Computed values

Q: What does optPBE-vdW give for GaB4As3PSb (P1) (remark: doubtful: it includes the strain energy of another functional's geometry)?
A: The energy relative to the composition-weighted average of GaB4P4Sb and GaB4As4Sb in their I-4 forms is 2.009 meV atom⁻¹.

Task: estimate the optPBE-vdW result for GaB4As2P2Sb (P1) (remark: doubtful: it includes the strain energy of another functional's geometry).
Answer: energy relative to the composition-weighted average of GaB4P4Sb and GaB4As4Sb in their I-4 forms 3.427 meV atom⁻¹